When tetragonal CaMg$_2$Ga$_4$ in I4/mmm, No. 139 is calculated with HSE06 hybrid DFT, the volume is 20.4 Å³ per atom.

We ran Tersoff (force field) on monoclinic Si$_3$C in C2/m, No. 12 and found that its volume is 14.5 Å³ per atom.